Computed values

The (100) surface of B19 IrMo (d_slab = 11.1 Å) was studied in r²SCAN, where its work function φ equals 4.8 eV. Within r²SCAN, SnHfO4 (P21/c) is found to have a cell volume per atom of 12 A^3/atom. Within PBEsol, a neutral vacant aluminum site (Va_Al) in AlScCu2O4 (P2/m) (32-atom simulation cell) (remark: doubtful) is found to have a total magnetic moment per cell of 0.406 Bohr magnetons and a largest local magnetic moment (spin contribution) of 0.076 Bohr magnetons. Within SevenNet-l3i5 (machine-learned potential), NiCo2Ti2Si4 (P3m1) is found to have a lowest Γ-point phonon frequency excluding acoustic modes (imaginary reported as negative) of 91.42 cm-1. A neutral vacant indium site (Va_In) in InSc2N3 (P21/m) (24-atom host supercell, chemical potentials taken from the elemental phases) was studied in SevenNet-l3i5 (machine-learned potential), where its formation enthalpy equals 3.3 eV. The (10-10) surface of PbSn2SSe2 (P-3m1) (10.9 Å film) was studied in HSE06 (remark: doubtful: the step to a band edge, which was taken from another method's bands, may not hold here), where its IP equals 4.9 eV. Within PET-MAD-S 1.6 (machine-learned potential), the (001) surface of RhRu (C2/m) (d_slab = 18.5 Å) is found to have an E_surf of 2.7 J m-2. Within PBE+D3(BJ), SnTaS4 (P2/m) is found to have a formation energy from the elements of -0.8 eV atom⁻¹. The (11-20) surface of MoW2TaN4 (P3m1) (d_slab = 5.7 Å) was studied in PBE, where its calculated energy band gap equals 0.0 eV. Within PBE, a (001) film of Fe2Ni3 (about 13 Å thick ({110} on the underlying cubic axes), with Pd for the outermost Ni) is found to have a density of states N(E) averaged over approximately E_F ± 0.2 eV of 0.926 states/eV per atom, a spin polarization near the Fermi level of -69.96 % and a largest local magnetic moment (spin contribution) of 2.861 Bohr magnetons. Within r²SCAN, a neutral vacant oxygen site (Va_O) (site 1 of 3) in SiO2 (Imma) (supercell size: 36 atoms, chemical potential limit: O-rich) (remark: doubtful: it includes the strain energy of another functional's geometry) is found to have a formation enthalpy of 5.9 eV. A tellurium-on-bismuth substitution (Te_Bi) (site 3 of 4) in Bi4I3Br (Cm) (1 of 12 replaced) was studied in PBE+D3(BJ) (remark: doubtful), where its substitutional energy equals 1.1 eV. Within PET-OMAD-S (machine-learned potential), a neutral W-on-Si antisite in TaWCSi (P-1) (under +1.2% of biaxial strain in the (001) plane (on the ordered crystal's own axes), 24-atom cell, from the pure elements) is found to have a formation enthalpy of 1.8 eV. An iodine-on-tellurium substitution (I_Te) in MoWS3Te (P3m1) (1 of 4 replaced) was studied in optB88-vdW, where its calculated largest E_g near the Fermi energy equals 0.304 eV and its calculated HOMO-LUMO gap equals 0.000 eV. The (010) surface of WSiGe (Pmmn) (d_slab = 16.0 Å) was studied in LDA (remark: doubtful: it includes the strain energy of another functional's geometry), where its E_surf equals 2.3 J m-2. A phosphorus-on-sulfur substitution (P_S) (site 6 of 8) in Mo2WNbS8 (P1) (1 of 16 replaced) was studied in PET-MAD-S 1.6 (machine-learned potential) (remark: doubtful: it includes the strain energy of another functional's geometry), where its substitutional energy equals 1.7 eV.